Computed values

We ran r2SCAN meta-GGA on rhombohedral ordered Hf0.4Zr0.6N (R3m, rhombohedral) and found that its crystallographic density D_x is 9.77 g/cm^3, its energy relative to the most stable decomposition products is 27 meV per atom, its cohesive energy is 7.31 eV atom⁻¹ and its D(E_F) is 0.36 per eV per atom. When monoclinic AuI3Tl (P21/c, monoclinic) is calculated with r²SCAN+rVV10, the crystallographic density D_x is 7.08 g/cm^3, the energy relative to the most stable decomposition products is -26 meV per atom and the cohesive energy is 2.45 eV atom⁻¹.